compound & space group & case & method & median mean free path of heat carriers [nm] & v_median of heat-carrying phonons [km/s] & median relaxation time τ of the heat carriers [ps] \\
\hline
Ca3Ga2Ge3O12 & Ia-3d & at 300 K & r2SCAN meta-GGA & 69 & 3.9 & 18 \\